First-principles data

CuSi2O5 (Cmc21), species: H2O by r2SCAN+rVV10 => energy liberated on incorporation of H2O 0.71 eV per molecule, H2O mass uptake (step 1) 0.0 %
tetragonal LiCuGa2Se4 (I-4, No. 82), species: H2O, start: crystal by r2SCAN => energy liberated on incorporation of H2O 0.65 eV per molecule, H2O mass uptake (step 1) 0.0 %
LiBa2IO6 (Fm-3m), species: H2O by r2SCAN => energy liberated on incorporation of H2O 0.64 eV per molecule, H2O mass uptake (step 1) 0.0 %